First-principles data

Calculations on rhombohedral Sc$_2$CuO (R3m) ((0001) biaxial strain, ε = +3%) with r²SCAN yield a V/N of 15.1 Å³/atom. With r²SCAN, we obtain for Pb3Ge5 (Amm2) (+2.25% biaxial strain in the (010) plane) a mean density of states in a window of roughly ±0.2 eV centred on E$_F$ of 0.217 states/eV per atom, a ΔE vs. the undeformed cell of 6.898 meV/atom and a mean in-plane stress σ$_∥$ (positive = tensile) of 1.350 GPa. With GGA-PBEsol, we obtain for trigonal BiIn$_4$ (P-3m1) (uniaxial [1-100] strain of -0.8%) a min. optical phonon freq. at Γ (imag. as negative) of 19.27 cm⁻¹. Calculations on rhombohedral Pb$_4$SSe$_2$Te (R3m) (+3% (11-20) biaxial strain, out-of-plane dimension fixed) with HSE (remark: without LO-TO splitting) yield a highest optical phonon frequency at Γ of 199 cm⁻¹. With revTPSS, we obtain for monoclinic AsB$_3$O$_6$ (C2) (remark: doubtful: it includes the strain energy of another functional's geometry) an E$_f$ of -2.04 eV/atom. With PBE0, we obtain for rhombohedral AlBP$_2$ (R3m) (pressurized to 6 GPa) a theoretical band-gap energy of 1.77 eV. With MACE-MPA-0 (machine-learned potential), we obtain for rhombohedral Ga$_3$Al$_2$P$_2$Bi$_3$ (R3m) (remark: without LO-TO splitting) a highest optical phonon frequency at Γ of 341 cm⁻¹. With r2SCAN+rVV10, we obtain for orthorhombic Hf$_2$PbCaO$_6$ (Imm2) an E$_f$ of -3.24 eV/atom.